Simulation summary

DFT (PBEsol) gives ordered In0.2Al0.8As0.8Sb0.2 in I-4m2 a volume of 25.1 Å³/atom.